Formula, Case, Functional, Remark, Core-electron binding energy shift ΔCEBE of Ga 2p from the Ga mean in the defect-free film [eV]
a-InGaZnO₄, "Ga atom (neighbours O at 1.88, 1.90 and 1.90 Å; H at 1.53 Å; nearest metal Ga at 3.20 Å; 1.53 Å from the defect) at an O vacancy holding one H (charge -1; as H on metal; the missing O was bonded to 1 In, 1 Ga and 1 Zn; nearest metals In at 1.9 Å, Ga at 2.1 Å, Zn at 2.1 Å, Ga at 2.8 Å and Ga at 3.2 Å)", HSE06 ΔSCF on r²SCAN geometries, "not checked against measurements; a learned potential made the glass; it may ionize in a larger cell; metals trap two of the electrons, and in HSE06 such forms are almost never as stable as charge +1; without the cell's charged background, about 0.2 eV higher per unit of positive charge", -0.06
amorphous Ga2O3, "Ga atom (with a share of the trapped electrons; neighbours O at 1.89, 1.92 and 2.08 Å; nearest metal Ga at 2.54 Å; 1.28 Å from the defect) at an O vacancy holding one H (charge -1; as H on metal; the missing O was bonded to 3 Ga; nearest metals Ga at 1.3 Å, Ga at 1.6 Å, Ga at 2.6 Å, Ga at 3.5 Å and Ga at 3.5 Å)", r²SCAN ΔSCF, "not checked against measurements; a learned potential made the glass; metals trap two of the electrons, and in HSE06 such forms are almost never as stable as charge +1; without the cell's charged background, about 0.2 eV higher per unit of positive charge", -0.40